Calculated properties

| Formula | Symmetry | System | Method | Remark | Result |
|---|---|---|---|---|---|
| GeSbAsO6 | P3 | - | r2SCAN+rVV10 | - | ρ_calc 5.66 g/cm3; E_coh 4.44 eV/atom |
| K₃CuSnSi₃ | #31 | - | r²SCAN | - | shear modulus μ 11 GPa; Young's modulus of elasticity 29 GPa |
| LiAl2SbTe2 | Cmc21 | - | r2SCAN+rVV10 | - | average volume per atom 30 Å3/atom |
| LaRuSnH | #62 | (010) facet | r²SCAN | on (010), next to La, Ru and Sn | energy of dissociatively adsorbed N₂ with adjacent fragments, using the r²SCAN functional -0.94 eV |
| Cd₂GeTe₄ | #82 | - | r2SCANh | - | average volume per atom 34 Å3/atom |
| NiFe₃O₆ | #1 | - | r2SCAN+U | - | average volume per atom 10 Å3/atom |
| YOsIr | Amm2 | (211) surface | r²SCAN | - | surface energy σ 2.0 J m-2 |
| ScInO₃ | #161 | - | r²SCAN | - | compression modulus 182 GPa |